Computed values

Compound	Space group	System	Functional	Remark	Electron affinity [eV]	measured
(100) γ-Bi₂MoO₆ surface	-	outermost layer O, subsurface half a plane of O, Mo, 2 Bi, half a plane of O and 3 O, from the bulk band edges	r²SCAN	-	3.88	-
(001) TlTaS₃ surface	Pnma	outermost layer S, subsurface Tl, from the bulk band edges	r²SCAN	-	4.88	-
(102) SrZnO₂ surface	Pnma	outermost layer SrO, subsurface Sr, from the bulk band edges	r²SCAN	-	1.23	-
Ca4MgSe5	R-3m	(10-14) surface, ending in Se (out of CaSe) over Ca (out of CaSe), Se (out of CaSe), Ca (out of CaSe) and MgSe, from the bulk band edges	r2SCAN+rVV10	-	3.44	-
CaZn3(CO3)4	R32	(11-23) surface, ending in O over 2 O, O and Ca, from the bulk band edges	r²SCAN	-	2.12	-
SrMnO(BO3)	Pnma	(001) surface, ending in B over 2 O, from the bulk band edges	r2SCAN+U	-	3.22	-
(110) BaMn₂Si₂O₇ surface	C2/c	outermost layer O, subsurface O and O, from the bulk band edges	HSE06	-	1.92	-
(101̄0) CaSnTeO₆ surface	P3̄1c	outermost layer Sn (out of SnTe), subsurface 2 O, 2 O, Te (out of SnTe) and 2 O, from the bulk band edges	HSE06	-	1.68	-
MgInAlF6	P312	(0001) surface, ending in half a plane of In over 3 F, from the bulk band edges	HSE06	-	1.63	-
(110) FeSe₂ surface	Pa3̄	outermost layer half a plane of Se, subsurface FeSe and Se, from the bulk band edges	r²SCAN	-	4.94	-
(102) chalcopyrite CuGaSe₂ surface	-	outermost layer CuGaSe₂, subsurface CuGaSe₂, from the bulk band edges	r²SCAN	-	4.46	CuGaSe2 (I-42d): electron affinity 4 eV
(112̄0) La₃NiAlS₇ surface	P6₃	outermost layer La, subsurface La, from the bulk band edges	HSE06	-	1.73	-
Mg2Sn2AsP3	C2	(11-1) surface, ending in MgSnAsP over MgSnP2, from the bulk band edges	HSE06	-	3.75	-
LiAlSi	F-43m	(311) surface, ending in half a plane of Si over Al, from the bulk band edges	r²SCAN	-	3.84	-
(011) BaZn₂(BO₃)₂ surface	P2₁2₁2₁	outermost layer Zn, subsurface BO₄, from the bulk band edges	HSE06	-	1.85	-
(111̄) LaAgW₂O₈ surface	C2/m	outermost layer 2 O, subsurface WO, from the bulk band edges	HSE06	-	2.76	-
K2Hg3Ge2S8	C2	(10-1) surface, ending in 2 S over 2 S and Ge, from the bulk band edges	r2SCAN+rVV10	-	4.03	-
(001) LuRu₃O₉ surface	P2₁/m	outermost layer half a plane of Ru, subsurface O, from the bulk band edges	r²SCAN	-	6.49	-
(010) CaSn₂O₅ surface	P1̄	outermost layer O, subsurface O and Ca, from the bulk band edges	HSE06	-	3.99	-
BaPuO3	Pnma	(001) surface, ending in 2 O over O, from the bulk band edges	HSE06	-	2.49	-
(110) YAgHfS₄ surface	Imma	outermost layer half a plane of Ag, subsurface S, from the bulk band edges	HSE06	-	4.18	-
(111) thiospinel FeRh₂S₄ surface	-	outermost layer half a plane of Rh, subsurface S, from the bulk band edges	r²SCAN	-	5.53	-
DyPtSb	F-43m	(311) surface, ending in half a plane of Pt over Sb, from the bulk band edges	r²SCAN	4f levels left out	3.89	-
(101̄1) SrZrN₂ surface	R3̄m	outermost layer half a plane of Sr, subsurface N, from the bulk band edges	HSE06	-	1.43	-